DFT results

1. platinum nickel silicide (PtNi3Si4) (space group R3): DFT-r2SCAN formation energy per atom -0.32 eV atom⁻¹
2. InAu2Sb3 (space group Imm2): AM05 (remark: doubtful: it includes the strain energy of another functional's geometry) formation energy per atom 0.01 eV atom⁻¹
3. hafnium zirconium titanium oxide (Hf2ZrTiO8) (space group Pmm2), biaxial ε∥ = -2%, (001) plane: MACE-MPA-0 (machine-learned potential) strain energy 4.852 meV/atom, half-trace of the in-plane stress tensor (compression negative) -1.901 GPa
4. SrPbTiSnO6 (space group P4mm): DFT-PBE (remark: doubtful) electron effective mass 0.73 m0
5. Si5GeP8 (space group Pm): PW91 (remark: doubtful: it includes the strain energy of another functional's geometry) formation energy per atom 0.03 eV atom⁻¹
6. palladium gold indium antimonide (PdAuIn4Sb4) (space group C222): MACE-MPA-0 (machine-learned potential) (remark: without LO-TO splitting) highest phonon wavenumber at q = 0 (without LO–TO splitting) 124 cm^-1
7. gallium aluminum nitride (GaAlN2) (space group P3m1): DFT-HSE06 calculated band gap 4.22 eV
8. LaHfNO2 (space group I212121): DFT-PBEsol volume 13.7 Å³ per atom
9. hafnium vanadium titanium nitride (HfVTiN3) (space group P-3m1), P-3m1 site ordering, fraction of unlike pairs = 0%: DFT-PBE calculated band gap 0.00 eV
10. In4AlP2Sb3 (space group R3m), +1.5% biaxial strain in the (0001) plane: DFT-PBEsol strain energy 4.056 meV/atom, half-trace of the in-plane stress tensor (compression negative) 1.444 GPa
11. K2Al2SO3 (space group R-3m): SevenNet-0 (machine-learned potential) (remark: without LO-TO splitting) highest phonon wavenumber at q = 0 (without LO–TO splitting) 971 cm^-1
12. lithium barium phosphide (LiBaP) (space group P-62m): MACE-MPA-0 (machine-learned potential) volume 25.6 Å³ per atom